B3GaP4 (P3m1) / DFT-r2SCAN (remark: without LO-TO splitting) / highest optical phonon frequency at Γ 766 1/cm
Ta-Pt compound TaPt2 (Cmcm) / DFT-r2SCAN / density of states within about 0.2 eV of the Fermi energy 0.357 states/eV per atom / direction-averaged Drude plasma frequency 4.364 eV / ρ × λ (directional average) 15.75 10⁻¹⁶ Ω m² / relative energy E_rel (reference: I4/mmm structure) -3.01 meV atom⁻¹
Mn2SnSe4 (manganese tin selenide) (Cmmm), lattice parameters set to Mn2SnS4 values / PBEsol+SOC / magnetic moment per atom 0.0 μB per atom
Ta-W-Al compound Ta2WAl (P4/mmm) / DFT-HSE06 (remark: doubtful: it includes the strain energy of another functional's geometry) / E_f -0.2 eV/atom